compound; symmetry; system; theory; remark; calculated widest DOS gap near the Fermi level EF [eV]
GeSi₁₃; R3m, No. 160; Ga substitutional on Si (site 5 of 13), Ga doping level: 2.56%; PW91; doubtful; 0.256